First-principles data

SrMgGa4 in P-6m2 / PET-OMat-S (machine-learned potential) / elastic constant C44 23.35 GPa / Poisson's ratio ν_H in the Hill approximation 0.329 / speed of sound (longitudinal, polycrystalline) 3.307 km s⁻¹ / polycrystalline transverse sound velocity 1.671 km s⁻¹ / θ_D from elastic constants 199.6 K
K6 O2 Se1 in P-31m / MACE-MPA-0 (machine-learned potential) / elastic constant C44 5.01 GPa / Poisson's ratio ν_H in the Hill approximation 0.347 / speed of sound (longitudinal, polycrystalline) 3.214 km s⁻¹ / polycrystalline transverse sound velocity 1.556 km s⁻¹ / θ_D from elastic constants 162.0 K
C7 Ta6 Ti1 in R-3m / MACE-MPA-0 (machine-learned potential) / elastic constant C44 239.0 GPa / Poisson's ratio ν_H in the Hill approximation 0.252
B1 Ca1 Pd1 Pt3 in P6/mmm / PET-OMat-S (machine-learned potential) / elastic constant C44 41.87 GPa / Poisson's ratio ν_H in the Hill approximation 0.328
Co2 Mn3 Te6 in R-3 / PET-OMat-S (machine-learned potential) / elastic constant C44 34.24 GPa / Γ-point frequency of the computational cell's topmost phonon branch 179.4 cm⁻¹ / ΔE_mix vs. R-3 Co5Te6 and R-3 Mn5Te6 21.68 meV/atom / Poisson's ratio ν_H in the Hill approximation 0.211 / speed of sound (longitudinal, polycrystalline) 3.292 km s⁻¹ / polycrystalline transverse sound velocity 1.991 km s⁻¹
Bi1 O2 Sc2 in I4/mmm / MACE-MPA-0 (machine-learned potential) / elastic constant C44 8.24 GPa / Poisson's ratio ν_H in the Hill approximation 0.335 / speed of sound (longitudinal, polycrystalline) 4.145 km s⁻¹ / polycrystalline transverse sound velocity 2.065 km s⁻¹ / θ_D from elastic constants 266.7 K
Hf1 Pt2 S6 in R-3 / PET-OMAD-S+D3(BJ) (machine-learned potential) (remark: doubtful: it relaxed to a cell whose proportions differ from the given one's by over 8%) / elastic constant C44 27.54 GPa / Poisson's ratio ν_H in the Hill approximation 0.289
Hf2 Sn1 in I4/mcm / PET-OMAD-S (machine-learned potential) / elastic constant C44 70.94 GPa / Poisson's ratio ν_H in the Hill approximation 0.285 / speed of sound (longitudinal, polycrystalline) 3.986 km s⁻¹ / polycrystalline transverse sound velocity 2.185 km s⁻¹ / θ_D from elastic constants 260.2 K
CaFeCoC2 in I-4m2 / MACE-MPA-0 (machine-learned potential) / elastic constant C44 40.00 GPa / Poisson's ratio ν_H in the Hill approximation 0.248
As2 Cs1 Ru2 in I4/mmm / SevenNet-0 (machine-learned potential) / elastic constant C44 9.40 GPa / Poisson's ratio ν_H in the Hill approximation 0.317 / speed of sound (longitudinal, polycrystalline) 3.012 km s⁻¹ / polycrystalline transverse sound velocity 1.561 km s⁻¹ / θ_D from elastic constants 177.6 K
Cl1 Cs1 F6 in R-3 / SevenNet-l3i5 (machine-learned potential) / elastic constant C44 6.48 GPa / Poisson's ratio ν_H in the Hill approximation 0.315 / speed of sound (longitudinal, polycrystalline) 2.438 km s⁻¹ / polycrystalline transverse sound velocity 1.268 km s⁻¹ / θ_D from elastic constants 159.0 K
half-Heusler MnIrSn / hybrid DFT (HSE06) / elastic constant C44 35.87 GPa / largest on-site spin moment 4.354 μB / Poisson's ratio ν_H in the Hill approximation 0.373 / speed of sound (longitudinal, polycrystalline) 4.105 km s⁻¹ / polycrystalline transverse sound velocity 1.845 km s⁻¹ / θ_D from elastic constants 229.4 K